Simulation summary

1. gaseous Mo(C2Me2)(CO)5, name: (2-butyne)pentacarbonylmolybdenum: ωB97X-D3(BJ) Hirshfeld charge on Mo 0.20 e, Hirshfeld charge on the 2-butyne ligand 0.10 e, minimum Hirshfeld charge on a single CO ligand -0.11 e, most positive Hirshfeld charge on a single CO ligand -0.05 e